Formula	Case	Theory	Remark	Initial-state In 1s core-level binding energy shift relative to the In average in the defect-free film [eV]	In 1s BE shift (initial state only, same atom, defective minus pristine) [eV]
amorphous phase of In-Ga-Zn-O with 4:1:1 cation stoichiometry	In atom (bonded to 5 O; to 4 O without the defect; 3.70 Å from the defect) at an O vacancy holding two H (charge 0; as two H on metals; the missing O was bonded to 4 In; nearest metals In at 2.2 Å, In at 2.2 Å, In at 2.2 Å, In at 2.3 Å and In at 3.7 Å)	r2SCAN meta-GGA	not checked against measurements; a learned potential made the glass; includes a lasting rearrangement of the glass; with the core hole its sign may differ	0.10	-0.59
a-InGaZnO$_{4}$ (cooling rate 3 K/ps)	In atom (with a share of the trapped electrons; neighbours O at 2.13, 2.16, 2.20 and 2.32 Å; nearest metal Ga at 3.11 Å; 1.41 Å from the defect) at an O vacancy (charge 0; the missing O was bonded to 3 In and 1 Zn; nearest metals In at 1.4 Å, In at 2.0 Å, In at 2.7 Å, Zn at 2.7 Å and Ga at 3.1 Å)	r2SCAN meta-GGA	not checked against measurements; a learned potential made the glass; it may ionize in a larger cell; with the core hole its sign may differ	0.10	0.37
non-crystalline In$_{2}$O$_{3}$	In atom (bonded to 5 O and 1 H; to 6 O without the defect; 1.91 Å from the defect) at an O vacancy holding one H (charge +1; as H on metal; the missing O was bonded to 3 In; nearest metals In at 1.9 Å, In at 2.0 Å, In at 2.9 Å, In at 3.6 Å and In at 3.7 Å)	r2SCAN meta-GGA	not checked against measurements; a learned potential made the glass; without the cell's charged background, about 0.2 eV higher per unit of positive charge; with the core hole its sign may differ	0.58	0.57
amorphous In-Ga oxide (In:Ga = 3:1)	In atom (bonded to 6 O; 3.66 Å from the defect) at interstitial H (charge -1; as H on metal; nearest metals In at 1.8 Å, In at 2.0 Å, Ga at 3.3 Å, Ga at 3.4 Å and Ga at 3.5 Å)	r2SCAN meta-GGA	not checked against measurements; a learned potential made the glass; usually not the lowest form at this charge; includes a lasting rearrangement of the glass; without the cell's charged background, about 0.2 eV higher per unit of positive charge; with the core hole its sign may differ	-0.36	-0.42
amorphous phase of In-Ga-Zn-O with 1:3:2 cation stoichiometry	In atom (bonded to 6 O; 3.71 Å from the defect) at an O vacancy (charge 0; the missing O was bonded to 1 In and 3 Ga; nearest metals Ga at 1.4 Å, Ga at 1.5 Å, Ga at 2.4 Å, In at 2.4 Å and Ga at 3.2 Å)	r2SCAN meta-GGA	not checked against measurements; a learned potential made the glass; with the core hole its sign may differ	0.37	0.19
amorphous phase of In-Ga-Zn-O with 2:1:1 cation stoichiometry	In atom (bonded to 6 O; 3.22 Å from the defect) at interstitial H (charge +1; as a hydroxyl; nearest metals In at 2.7 Å, In at 2.7 Å, In at 2.8 Å, In at 3.2 Å and Ga at 3.4 Å)	r2SCAN meta-GGA	not checked against measurements; a learned potential made the glass; without the cell's charged background, about 0.2 eV higher per unit of positive charge; with the core hole its sign may differ	0.52	0.03
amorphous In-Ga-Zn oxide (In:Ga:Zn = 2:1:2)	In atom (bonded to 5 O; 3.08 Å from the defect) at interstitial H (charge +1; as a hydroxyl; nearest metals In at 2.5 Å, Zn at 2.7 Å, In at 2.8 Å, Ga at 2.9 Å and In at 3.1 Å)	r2SCAN meta-GGA	not checked against measurements; a learned potential made the glass; without the cell's charged background, about 0.2 eV higher per unit of positive charge; with the core hole its sign may differ	0.00	0.03
amorphous phase of In-Ga-Zn-O with 3:2:1 cation stoichiometry	In atom (bonded to 6 O; 3.27 Å from the defect) at interstitial H (charge -1; as H on metal; nearest metals Ga at 1.8 Å, In at 2.0 Å, Zn at 2.4 Å, In at 2.5 Å and Ga at 2.8 Å)	r2SCAN meta-GGA	not checked against measurements; a learned potential made the glass; usually not the lowest form at this charge; includes a lasting rearrangement of the glass; without the cell's charged background, about 0.2 eV higher per unit of positive charge; with the core hole its sign may differ	0.09	-0.10